Calculated properties

Bis(ethylcyclopentadienyl)ruthenium adsorbed on a full inhibitor layer of tris(dimethylamino)(methyl)silane (bound by SiMe(NMe2)3 + H* → SiC5H15N2* + C2H7N; 1.4 per nm²), less one molecule per cell, on a-SiO₂ (4.1 OH/nm²) (supercell area 1.45 nm², p_gas = 10 Pa) was studied in transition-state theory on rev-vdW-DF2//r2SCAN+rVV10 (remark: not checked against measurements; one patch of a glass that a learned potential made; the slab has a lower form; with estimated vibrations), where its log10 of the fractional coverage of physisorbed or chemisorbed intact molecules in equilibrium with the gas at 250 °C, not counting reactions equals -4.9.